Calculated properties

* rhombohedral Mg<sub>5</sub>Se<sub>3</sub>Te<sub>2</sub> (R3m): DFT-r2SCAN softest optical mode frequency at q = 0 (negative if unstable) 29.57 cm^-1
* Cu2TiS3 (C2/m): DFT-r2SCAN softest optical mode frequency at q = 0 (negative if unstable) 38.48 cm^-1, average lattice thermal conductivity at 300 K 1.182 W/(m K), orientation-averaged phonon thermal conductivity at 300 K for isotopically pure material 1.187 W/(m K)
* rhombohedral Zn<sub>2</sub>HgCdS<sub>4</sub> (R3m): SevenNet-0 (machine-learned potential) softest optical mode frequency at q = 0 (negative if unstable) 28.66 cm^-1
* Ba2SiS4 (Ama2), on the lattice of Sr2SiS4: DFT-HSE06 softest optical mode frequency at q = 0 (negative if unstable) 41.73 cm^-1
* hexagonal FeMn<sub>5</sub> (P-62m), +3.38% [11-20]/[1-100] shear strain: DFT-r2SCAN softest optical mode frequency at q = 0 (negative if unstable) -105.8 cm^-1
* monoclinic Sr<sub>6</sub>Se<sub>3</sub>TeS<sub>2</sub> (C2/m): DFT-PBEsol softest optical mode frequency at q = 0 (negative if unstable) 57.86 cm^-1, average ε<sub>∞</sub> 5.385, orientationally averaged refractive index in the long-wavelength limit 2.321
* triclinic Al<sub>5</sub>Ag (P-1): SevenNet-l3i5 (machine-learned potential) softest optical mode frequency at q = 0 (negative if unstable) 42.15 cm^-1
* cubic Fe<sub>2</sub>MnSi (Fm-3m), +1.5% [001] uniaxial strain, lateral dimensions fixed: DFT-HSE06 (remark: doubtful) softest optical mode frequency at q = 0 (negative if unstable) -461.3 cm^-1